Computed values

When CuInSiTe4 (space group I-4, #82) is calculated with r2SCAN+rVV10, the bulk modulus is 34 GPa.
We ran r2SCAN+D4 on Nd(C4H10O4)Cl3·6H2O (space group P-1, #2) and found that its bulk modulus is 27 GPa.
When MgAg2In3 (space group P-4m2, #115) is calculated with r2SCAN, the bulk modulus is 57 GPa.
When AgC3N4H2 (space group Pna2_1, #33) is calculated with r2SCAN, the bulk modulus is 20 GPa.
When NaTa3O8 (space group Ibam, #72) is calculated with r2SCAN, the bulk modulus is 216 GPa.
When V4O7F5 (space group P1, #1) is calculated with r2SCAN+U, the bulk modulus is 27 GPa.
We ran r2SCAN+rVV10 on Ag2BeGeTe4 (space group I-4, #82) and found that its bulk modulus is 51 GPa.
We ran PBEsol on Ta5V (space group Cmmm) and found that its bulk modulus is 204 GPa.
We ran r2SCAN on Hf2Ni21B6 (space group Fm-3m, #225) and found that its bulk modulus is 246 GPa.
We ran r2SCAN on Zn2Si2AsP3 (space group C2, #5) and found that its bulk modulus is 89 GPa.
We ran r2SCAN on β-NaVO3 (space group Pnma) and found that its bulk modulus is 36 GPa.
We ran r2SCAN on pyrochlore Ho2Hf2O7 and found that its bulk modulus is 187 GPa.
When tungsten digermanide (space group P6_222, #180) is calculated with r2SCAN, the bulk modulus is 189 GPa.
When Mn3OF5 (space group C2/m, #12) is calculated with r2SCAN+U, the bulk modulus is 101 GPa.
When Al2Si2O7 (space group C2/c, #15) is calculated with r2SCAN+rVV10, the bulk modulus is 148 GPa.
We ran r2SCAN+rVV10 on ZnBe3Se4 (space group P-43m) and found that its bulk modulus is 78 GPa.
We ran r2SCAN+rVV10 on Mg2Al2Po5 (space group P-3m1, #164) and found that its bulk modulus is 30 GPa.
We ran r2SCAN on HfRh2 (space group Pnma) and found that its bulk modulus is 215 GPa.
We ran r2SCAN on ZnMnSi2O6 (space group C2/c, #15) and found that its bulk modulus is 97 GPa.
We ran r2SCAN+rVV10 on 2H-tungsten disulfide and found that its bulk modulus is 61 GPa. Experiment gives it a bulk modulus of 61 GPa.
We ran r2SCAN on LaIn5 (space group Immm) and found that its bulk modulus is 51 GPa.
When Ti2WSi2 (space group P4/mbm, #127) is calculated with r2SCAN, the bulk modulus is 192 GPa.
When Li2Au6Ga (space group P42/mnm) is calculated with r2SCAN, the bulk modulus is 113 GPa.
When AgInSiSe4 (space group I-4, #82) is calculated with r2SCAN+rVV10, the bulk modulus is 38 GPa.
We ran r2SCAN+rVV10 on Tl2BiSbTe4 (space group P2/m, #10) and found that its bulk modulus is 35 GPa.
We ran r2SCAN on Cd3Se2S (space group Cc) and found that its bulk modulus is 54 GPa.
We ran r2SCAN+rVV10 on Ca2HfN2 (space group P-3m1, #164) and found that its bulk modulus is 94 GPa.
We ran r2SCAN on BaTa4O6 (space group P4/mmm) and found that its bulk modulus is 220 GPa.
We ran r2SCAN on Ca3Ti2Si3O12 (space group Ia-3d) and found that its bulk modulus is 150 GPa.
When TcRu3 (space group P6_3/mmc, #194) is calculated with r2SCAN, the bulk modulus is 338 GPa.
We ran r2SCAN on Zr5Sn3O (space group P63/mcm) and found that its bulk modulus is 130 GPa.
We ran r2SCAN on Hf6C5 (space group C2/m, #12) and found that its bulk modulus is 209 GPa.